Computed values

When Co at the Σ5 (310)[001] symmetric tilt grain boundary in fcc Cu (one solute atom per 0.81 nm²) is calculated with RPBE (remark: the same calculation in r2SCAN missed its lab check), the segregation energy from a substitutional site in bulk Cu (negative if bound) (most stable site) is 0.07 eV.
We ran rev-vdW-DF2//r2SCAN+rVV10 on the ligand transfer F* + SiCl2(CH3)2 → Cl* + SiFCl(CH3)2, which hands Cl to a top Zr atom (originally bonded to 5 F and 3 O) on F-terminated m-ZrO2(-111) (18.0 F nm⁻²) (1.33 nm^2 surface supercell) (remark: not checked against measurements; the product has a lower form; the starting site has a lower form; the surface is metastable, as it has a lower form) and found that its reaction energy (from the separated reactants to the separated products) is 0.76 eV and its desorption energy of the gaseous product is 1.04 eV.
We ran ωB97M-V//ωB97X-D3(BJ) on the gas-phase reaction Hf(CH3O)3Cp + HOSiH2OSiH2OH → Hf(OSiH2OSiH2OH)(CH3O)2Cp + CH3OH (second reactant: a molecular model of a pair of neighbouring silanols; surface modeled: silica) (remark: not checked against measurements; the saddle lies below the separated products; a proton relay through the neighboring OH wasn't searched, and can be far lower) and found that its activation enthalpy at 298 K (from separated reactants, singlet path) is -58.2 kJ/mol.
When the reaction GeH4(g) → GeH3* + H* (dissociative adsorption; GeH3 goes to the Ga atom and H to the Si atom) at the two atoms of one dimer (bare Si and bare Ga) on clean silicon (001) surface with a 2×1 reconstruction (periodic surface cell, 2.36 nm²) is calculated with HSE06-D3(BJ)//r2SCAN+rVV10 (remark: r2SCAN+rVV10 missed its lab check on barriers), the activation barrier (from the adsorbed state) is 0.66 eV, the transition-state energy (relative to the separated reactants) is 0.15 eV, the reverse barrier is 1.83 eV and the overall barrier (largest rise from any state to a later one) is 0.66 eV.
We ran r2SCAN+rVV10//rev-vdW-DF2 on an adlayer of atomic O on Ir(211) (1.09 nm² cell) (remark: the surface itself rearranges) and found that its mean formation energy per adsorbate (18.3 per nm², against O2(g)) is -1.33 eV.
We ran LDA on Pca2₁ ZrO2 with Ca on 3.12% and Mo on 3.12% of the cation sites (stress-free cell, one SQS of composition Zr30CaMoO64, uniform +P to -P reversal, polar ↔ spacer layers) (remark: the same calculation in r2SCAN+rVV10 missed its lab check; real films switch at far lower fields) and found that its intrinsic coercive field from the path's steepest slope (forward) is 8.8 MV/cm and its intrinsic coercive field from the path's steepest slope (backward) is 8.9 MV/cm.
When Si-terminated fluorite CoSi2(111) with a flat, clean surface (cleavage plane chosen to leave the surface layer 1.53 Å above the adjacent (Si) layer, primitive (1×1) cell) is calculated with PBEsol + Boltzmann transport (remark: the same calculation in r2SCAN missed its lab check on pure metals), the diffuseness 1 - p of electron scattering (share of drift momentum lost, 0 if specular) is 0.342, the added resistivity times thickness per surface of a thick film is 6.36 μΩ cm nm, the diffuseness 1 - p of electron scattering (share of drift momentum lost, 0 if specular) (before relaxation) is 0.335 and the added resistivity times thickness per surface of a thick film (if it were fully diffuse) is 18.58 μΩ cm nm.
When a defect pair of the Al vacancy and a Cl-for-O substitution in alpha-Al2O3 (charge -1, spin 1/2, about C1 symmetry, nucleus: Al with 6 O at 1.82 to 2.00 Å, 1.88 Å from the atom with the most spin) is calculated with r2SCAN on HSE06 geometries (remark: the isotropic part lacks core polarization), the isotropic ²⁷Al hyperfine coupling a is -18.2 MHz and the axial ²⁷Al hyperfine coupling b (A∥ = a + 2b) is 1.09 MHz.
When the (21-32) twin boundary in hexagonal close-packed ruthenium is calculated with r2SCAN + Landauer transport (remark: this method missed its lab check), the specific resistance is 0.749 fΩ m², the mean electron reflection probability is 54.5 % and the Landauer conductance per area is 0.7274 ×10¹⁵ S/m².
When gaseous Ir(C2H5)F5 is calculated with ωB97X-D3(BJ), the dipole moment is 4.55 D.
We ran transition-state theory on r2SCAN+rVV10 on the reaction SiH4(g) → SiH3* + H* (dissociative adsorption; SiH3 goes to the P atom and H to the Ge atom) at the two atoms of one dimer (bare Ge and bare P) on clean Ge(001)-2×1 (2.56 nm² cell) (remark: this method missed its lab check on barriers) and found that its log10 of the rate of crossing the barrier in s⁻¹ (from the gas at 1 Torr, per free site, 300 °C) is 1.3, its log10 of the rate of crossing the barrier in s⁻¹ (from the gas at 1 Torr, per free site, 400 °C) is 1.5, its log10 of the rate of crossing the barrier in s⁻¹ (from the gas at 1 Torr, per free site, 500 °C) is 1.7, its log10 of the rate constant of crossing the barrier in s⁻¹ (from the adsorbed state, 300 °C) is 7.6, its log10 of the rate constant of crossing the barrier in s⁻¹ (from the adsorbed state, 400 °C) is 8.2 and its log10 of the rate constant of crossing the barrier in s⁻¹ (from the adsorbed state, 500 °C) is 8.7.
We ran RPBE//rev-vdW-DF2 on the reaction Rh(acac)(cod)* → Rh(cyclo[CH2CH2CHCHCH2CHCHCH])(acac)* + H* on Rh(111) (acac: acetylacetonate, cod: 1,5-cyclooctadiene) and found that its energy of the transition state relative to the gas-phase reactant is 1.56 eV.
When the second transition state in the aqueous cleavage of the Si-O bond of Si(CH2Cl)(OH)2-OSiH3 (a cluster model of a low-k film or a silane's monolayer) by H3PO4 (3 further explicit waters, etchant at 1 mol/L, associative path; at this point: Si-O breaks and H transfer) is calculated with B3LYP-D4/C-PCM, the Si-O distance (bond to the leaving group) is 1.935 Å and the magnitude of the imaginary frequency is 701 cm-1.
We ran RPBE//rev-vdW-DF2 on the elementary step *SiH2Cl → *SiHCl + *H on tetragonal-phase MoSi2(110) with mixed Mo/Si termination and found that its activation barrier from the adsorbed reactant is 0.32 eV.
We ran rev-vdW-DF2 on r2SCAN+rVV10 geometries on one Cl2 molecule in OSG (SiCOH) with one methyl group per three Si atoms (modeled as Si30C10O55H30) (deepest energy well in a single cell, centered 2.6 Å from the closest atom of the undisturbed matrix, with a closest contact of 2.91 Å between Cl and H) (remark: not checked against measurements; the glass is a bond-switching model) and found that its solution energy (from the free gas, negative if bound) is -0.50 eV.
When a defect pair of a N-for-O substitution and a C-for-O substitution in monoclinic HfO2 (charge state 0, total spin 1/2, O sites with CN = 4 (avg. O–Hf 2.20 Å) and CN = 3 (avg. 2.08 Å), point group ≈ C1) is calculated with PBEsol on HSE06 geometries (remark: this charge is never the stable one), the net spin on all the C atoms is 0.53 electrons, the net spin on all the Hf atoms is 0.15 electrons, the net spin on all the N atoms is 0.16 electrons and the net spin on all the O atoms is 0.16 electrons.
When a freestanding anatase (I41/amd) TiO2 (110) slab with 6 cation layers (clean surface) is calculated with one-shot HSE06 on r2SCAN+rVV10 orbitals and geometries (remark: this method missed its lab check; the k-mesh can miss a band edge), the ionisation energy (from the bulk band edge, mean of both faces) is 7.87 eV.
When fluorine incorporated in place of oxygen in an amorphous In-Ga-O network (In-to-Ga ratio of 3 to 1) (avg. over sites) is calculated with r2SCAN (remark: a learned potential made the glass; not checked against measurements; some sites trap no further electrons; some of its traps are shallow in r2SCAN, and may ionise in a larger cell), the transition level below conduction band (+1/-1) is -1.44 eV.
When the gas-phase reaction GaI3 + NH3 → GaI2(NH2) + HI is calculated with r2SCAN-D4//ωB97M-V (remark: not checked against measurements; the saddle lies below the separated products; the barrier from the reactants' complex may be much higher), the activation enthalpy at 298 K (one step, from separated reactants) is 55.9 kJ/mol.
We ran RPBE on WC-type MoP (remark: not checked against measurements) and found that its ballistic conductance per area (across the (0001) plane) is 0.739 ×10¹⁵ S/m², its ballistic conductance per area (across the (10-10) plane) is 0.597 ×10¹⁵ S/m², its ballistic conductance per area (across the (11-20) plane) is 0.605 ×10¹⁵ S/m², its ballistic conductance per area (across the (10-11) plane) is 0.686 ×10¹⁵ S/m² and its ballistic conductance per area (mean over all planes) is 0.661 ×10¹⁵ S/m².
We ran B3LYP-D4/C-PCM on the second TS in the aqueous In-O bond-breaking reaction between HCl and the InF2(H2O)-OIn(OH)2(H2O) cluster model of In2O3 (3 further explicit waters, etchant at 1 mol/L, its parts already together, a path on which the metal first binds the new group; at this point: In-O breaks) and found that its In-O distance (bond to the leaving group) is 3.042 Å and its magnitude of the imaginary frequency is 100 cm-1.
We ran ωB97M-V//PBE0-D3(BJ) on the gas-phase reaction SnMe3(O2CH) → SnMe3 + O2CH (remark: not checked against measurements) and found that its bond dissociation enthalpy at 298 K is 418.1 kJ/mol, its Gibbs energy of reaction at 298 K and 1 bar is 367 kJ/mol, its Gibbs energy of reaction at 500 K and 1 bar is 331 kJ/mol and its Gibbs energy of reaction at 700 K and 1 bar is 295 kJ/mol.
When the fifth intermediate in the aqueous cleavage of the Si-N bond of Si(NH2)3-NHSiH3 (a cluster model of silicon nitride) by water (helped by H3PO4) (3 further explicit waters, etchant at 1 mol/L, associative path; at this point: adduct) is calculated with ωB97M-V/SMD//B3LYP-D4, the Si-N Wiberg bond order (bond to the leaving group) is 0.43, the intrinsic atomic orbital charge on the central Si is 1.73 e, the intrinsic atomic orbital charge on the leaving N is -0.93 e and the Si-O Wiberg bond order (new bond) is 0.69.
We ran scalar-relativistic PBE0 on a pair of neutral Y and Ba atoms in vacuum (lowest-energy state found, zero impact parameter, as a function of c.m. collision energy) (remark: not checked against measurements) and found that its distance of closest approach (at 1 eV) is 2.393 Å, its distance of closest approach (at 3 eV) is 2.185 Å, its distance of closest approach (at 10 eV) is 1.896 Å, its distance of closest approach (at 30 eV) is 1.607 Å, its distance of closest approach (at 100 eV) is 1.274 Å and its distance of closest approach (at 300 eV) is 0.977 Å.
We ran HSE06 (partly with r2SCAN force constants) + T-matrix and Boltzmann transport on a F-for-P substitution in 3C-GaP (1×10²⁰ cm⁻³ neutral defects, fluorine relaxed off-site into a vacancy–interstitial-like configuration) (remark: the same calculation in r2SCAN missed its lab check) and found that its mean phonon-defect scattering rate from the force-constant change alone (0.5 THz) is 0.038 ns⁻¹, its mean phonon-defect scattering rate from the force-constant change alone (1 THz) is 0.77 ns⁻¹, its mean phonon-defect scattering rate from the force-constant change alone (1.5 THz) is 6.5 ns⁻¹, its mean phonon-defect scattering rate from the force-constant change alone (2 THz) is 71 ns⁻¹ and its mean phonon-defect scattering rate from the force-constant change alone (3 THz) is 74 ns⁻¹.
When B20 RhSn (r2SCAN-optimized geometry) is calculated with HSE06 + Boltzmann transport with a constant relaxation time (remark: the same calculation in r2SCAN missed its lab check on Hall coefficients for a constant mean free path; the mean Hall coefficient's sign depends on the scattering that is assumed), the ordinary weak-field Hall coefficient at 295 K (negative if electron-like) is 11.9 ×10⁻¹⁰ m³/C.
We ran LAK + a wind-force scattering model on the jump of one host Al atom into a neighboring Al vacancy in Al3Ta [I4/mmm] (initial site Al 2b, final site Al 4d, hop distance 2.86 Å, jump vector [0, -0.5, 0.25] in crystal coordinates, Strukturbericht D0_22) (remark: the same calculation in r2SCAN missed its lab check; may be far off, as the crystal has few carriers; the calculated sign isn't robust; its sign is often wrong in transition metals) and found that its electron-wind coefficient K, the wind's effective charge times the resistivity (negative if pushed along the electron flow) (current along the jump) is -26 μΩ cm.
We ran r2SCAN on interstitial Al in Al3Zr [I4/mmm] (tetragonal D0₂₃ phase, Pearson symbol tI16) (remark: this method missed its lab check on diffusion in compounds) and found that its migration barrier (in the basal plane) is 0.63 eV and its activation energy of diffusion, formation plus migration (in the basal plane, stoichiometric crystal at 300 °C) is 2.90 eV.
When the second intermediate in the aqueous cleavage of the Si-N bond of Si(OPO(OH)2)(OH)2-NHSiH3 (a cluster model of nitride in phosphoric acid) by HF2⁻ (3 further explicit waters, etchant at 1 mol/L, associative path; at this point: adduct) is calculated with ωB97M-V/SMD//B3LYP-D4, the Si-N Wiberg bond order (bond to the leaving group) is 0.43, the intrinsic atomic orbital charge on the central Si is 1.90 e, the intrinsic atomic orbital charge on the leaving N is -0.96 e and the Si-F Wiberg bond order (new bond) is 0.52.
We ran RPBE on the jump of one host Al atom into a neighboring Al vacancy in Al8Mo3 [C2/m] (2.69 Å jump with fractional vector 0.04, -0.5, -0.19, from the 4i Al site whose nearest neighbor is Al at 2.65 Å to the 4i Al site whose nearest neighbor is Al at 2.68 Å, cell with β = 101°) (remark: not checked against measurements) and found that its energy barrier is 0.46 eV and its energy barrier of the reverse jump is 0.61 eV.
When the reaction SiHCl3(g) → SiHCl2* + Cl* (dissociative adsorption; the two halves go to the two atoms of one dimer) at whichever two nearby dimer atoms give the lowest path (bare Ge and bare Ge) on clean Si(001)-2×1, with its top three layers of Ge (2.36 nm² cell) is calculated with rev-vdW-DF2//r2SCAN+rVV10 (remark: r2SCAN+rVV10 missed its lab check on barriers), the activation barrier (from the adsorbed state) is 0.47 eV, the transition-state energy (relative to the separated reactants) is 0.11 eV, the reverse barrier is 1.46 eV and the overall barrier (largest rise from any state to a later one) is 0.47 eV.
When gaseous YCl2(C2H4) (name: dichloro(ethylene)yttrium) is calculated with ωB97M-V//ωB97X-D3(BJ) (remark: not checked against measurements), the adiabatic ionization energy is 6.56 eV.